First-principles data

chlorinated monoclinic HfO₂(-111) surface with 2.3 terminal and 6.9 bridging Cl atoms per nm², methoxo(methyl)bis(methylcyclopentadienyl)hafnium adsorbed, 1.31 nm² cell, gas at 10 Pa by transition-state theory on r2SCAN+rVV10 (remark: not checked against measurements; includes the strain of a crowded layer) -> log10 of the equilibrium fractional coverage by the intact molecule, ignoring reactions (250 °C) -8.4
TiN(111) with a full layer of O in the places of the next N, and H on one O in three, carrying the product of O-H* + MoOF₄ → O-MoOF₃* + HF, reaction MoOF3* + H2 → MoHOF2* + HF, 0.93 nm² cell by r2SCAN+rVV10 (remark: the reference surface relaxed to a lower form) -> Bader charge of the reacting Mo atom at the transition state 2.52 e, Bader charge of the reacting F atom at the transition state -0.70 e
clean W(110) surface, reaction Hf(NMe2)4 → C8H23HfN4* + H* (by C-H scission; Hf(NMe2)4 = tetrakis(dimethylamido)hafnium) at a full inhibitor layer of phenol (bound by phenol → C6H5O* + ½ H2; 2.7 per nm²), less one molecule per cell,, 1.48 nm² cell, gas at 10 Pa by transition-state theory on rev-vdW-DF2//r2SCAN+rVV10 (remark: not checked against measurements; an unconfirmed saddle; its electronic state is in doubt; with estimated vibrations) -> Arrhenius activation energy of the reaction from the adsorbed state (250 °C) 0.45 eV, log10 of the rate constant of the reaction from the adsorbed state in s⁻¹ (250 °C) 4.2, log10 of the reverse rate constant in s⁻¹ (250 °C) 3.3, log10 of the reaction probability per collision (250 °C) -7.6
clean Ru(0001) surface, reaction C3H8ClSi* → CH2* + C2H6ClSi* at a full inhibitor layer of chlorotrimethylsilane (bound by SiMe3Cl → SiC3H8Cl* + ½ H2; 2.5 per nm²), 1.57 nm² cell by optB88-vdW//r2SCAN+rVV10 (remark: r2SCAN+rVV10 missed its lab check on layers' densities and losses; some of the layer's molecules broke further as it was packed; the products may lie far above their lowest places) -> reaction energy (to the adsorbed products) -0.21 eV
amorphous SiO₂ surface with an OH density of 4.1 nm⁻², reaction O-[C3H9Si]* + CoCp(CO)2 → O-Co(CO)2* + [C3H9Si]C5H5 (CoCp(CO)2 = dicarbonyl(cyclopentadienyl)cobalt) at a full inhibitor layer of (dimethylamino)trimethylsilane (bound by SiMe3(NMe2) + H* → SiC3H9* + C2H7N; 2.8 per nm²), less one molecule per cell,, 1.45 nm² cell, gas at 10 Pa by transition-state theory on ωB97M-V//r2SCAN+rVV10 (remark: not checked against measurements; from a constrained structure, not a true saddle; one patch of a glass that a learned potential made; the final products' energy is unknown; the slab has a lower form; with estimated vibrations) -> log10 of the net rate per site in s⁻¹, ignoring competing reactions (150 °C) -42.1, log10 of the net rate per site in s⁻¹, ignoring competing reactions (250 °C) -34.1, log10 of the net rate per site in s⁻¹, ignoring competing reactions (350 °C) -28.7